Compound; Symmetry; Functional; Result
Na5SrNbP4; Cc; r²SCAN; "nearest neighbours (Nb–P) 2.38 Å; nearest neighbours (Na–P) 2.85 Å; nearest neighbours (Sr–P) 3.02 Å"
C2H9CoNO7P2; P-1; r²SCAN+U+rVV10; "nearest neighbours (H–O) 0.98 Å; nearest neighbours (N–H) 1.03 Å; nearest neighbours (H–C) 1.09 Å; nearest neighbours (C–O) 1.46 Å; nearest neighbours (P–O) 1.51 Å; nearest neighbours (Co–O) 2.03 Å"
C7H14CuN4S2; P21; r²SCAN+rVV10; "nearest neighbours (N–H) 1.02 Å; nearest neighbours (C–H) 1.08 Å; nearest neighbours (C–N) 1.17 Å; nearest neighbours (C–S) 1.62 Å; nearest neighbours (Cu–N) 1.94 Å"
Mg3Ir2Al7; C2/c; r²SCAN; "nearest neighbours (Ir–Al) 2.45 Å; nearest neighbours (Mg–Ir) 2.65 Å"
Rb2HgPaCl6; R3; r²SCAN+rVV10; "nearest neighbours (Pa–Cl) 2.65 Å; nearest neighbours (Rb–Cl) 3.24 Å; nearest neighbours (Hg–Cl) 3.54 Å"
La6Bi3Sb2Te; C2/m; r²SCAN+rVV10; "nearest neighbours (La–Sb) 3.24 Å; nearest neighbours (La–Bi) 3.26 Å; nearest neighbours (La–Te) 3.30 Å"
CoFeBrCl4; C2/m; r²SCAN+U+rVV10; "nearest neighbours (Fe–Cl) 2.14 Å; nearest neighbours (Co–Cl) 2.38 Å; nearest neighbours (Co–Br) 2.40 Å"
Ni2TeO6; P42/mnm; r²SCAN+U; "nearest neighbours (Ni–O) 1.92 Å; nearest neighbours (Te–O) 1.93 Å"
CeRu2Si2; I4/mmm; r²SCAN; "nearest neighbours (Ru–Si) 2.38 Å; nearest neighbours (Ce–Ru) 3.21 Å"
Mn5Rh6Si; Immm; r²SCAN; "nearest neighbours (Rh–Si) 2.52 Å; nearest neighbours (Mn–Rh) 2.58 Å"
RbNa2BS3; Pmmn; r²SCAN+rVV10; "nearest neighbours (B–S) 1.81 Å; nearest neighbours (Na–S) 2.74 Å; nearest neighbours (Rb–S) 3.45 Å"
Li4FeNbO6; C2; r²SCAN+U; "nearest neighbours (Nb–O) 1.99 Å; nearest neighbours (Fe–O) 2.02 Å; nearest neighbours (Li–O) 2.07 Å"
CeEuAu2; P21/m; r²SCAN; "nearest neighbours (Au–Au) 3.00 Å; nearest neighbours (Eu–Au) 3.12 Å; nearest neighbours (Ce–Au) 3.13 Å"
Ba2AlUO6; Fm-3m; r²SCAN+U; "nearest neighbours (Al–O) 1.96 Å; nearest neighbours (U–O) 2.16 Å; nearest neighbours (Ba–O) 2.91 Å"
K2TlCeCl6; P21/c; r²SCAN+U; "nearest neighbours (Ce–Cl) 2.76 Å; nearest neighbours (Tl–Cl) 3.11 Å; nearest neighbours (K–Cl) 3.15 Å"
Ta2Nb2Mn; I4/mmm; r²SCAN; "nearest neighbours (Ta–Mn) 2.69 Å; nearest neighbours (Nb–Nb) 2.79 Å"